{"formula": "Ga2NP", "sg": "Cm", "case": "neutral P-on-Ga antisite (site 3 of 4), 32-atom cell", "xc": "DFT-r2SCAN", "mean outward shift of the defect site's first shell of neighbours [Å]": -0.224, "largest shift of a host atom [Å]": 0.345}
{"formula": "Ca2SeTe", "sg": "P4/mmm", "case": "neutral Se-on-Te antisite, 32-atom cell", "xc": "DFT-r2SCAN", "mean outward shift of the defect site's first shell of neighbours [Å]": -0.088, "largest shift of a host atom [Å]": 0.090}
{"formula": "Y4PdGa12", "sg": "Im-3m", "case": "neutral Y vacancy, 34-atom cell", "xc": "DFT-r2SCAN", "mean outward shift of the defect site's first shell of neighbours [Å]": -0.143, "largest shift of a host atom [Å]": 0.156}
{"formula": "Sc₂ZrIr₉", "sg": "P4/mmm", "case": "neutral Ir vacancy (V_Ir) (site 1 of 4), 24-atom simulation cell", "xc": "DFT-r2SCAN", "mean outward shift of the defect site's first shell of neighbours [Å]": -0.018, "largest shift of a host atom [Å]": 0.037}
{"formula": "Mn3Pt5", "sg": "P2/m", "case": "neutral Mn vacancy (next to 2 Mn and 10 Pt), 32-atom cell", "xc": "DFT-PBEsol", "mean outward shift of the defect site's first shell of neighbours [Å]": -0.021, "largest shift of a host atom [Å]": 0.058}
{"formula": "ordered W₀.₅Mo₀.₅Al₅", "sg": "P312", "case": "neutral Al vacancy (V_Al) (site 2 of 5), 36-atom simulation cell", "xc": "DFT-r2SCAN", "mean outward shift of the defect site's first shell of neighbours [Å]": -0.037, "largest shift of a host atom [Å]": 0.127}
{"formula": "PdGeTe", "sg": "P2₁3", "case": "neutral Ge-on-Te antisite (Ge_Te), 24-atom simulation cell", "xc": "DFT-r2SCAN", "mean outward shift of the defect site's first shell of neighbours [Å]": -0.112, "largest shift of a host atom [Å]": 0.148}
{"formula": "Y₃Pt₁₂Ga", "sg": "P4/mmm", "case": "neutral Pt vacancy (V_Pt) (site 4 of 5), 32-atom simulation cell", "xc": "DFT-r2SCAN", "mean outward shift of the defect site's first shell of neighbours [Å]": -0.025, "largest shift of a host atom [Å]": 0.117}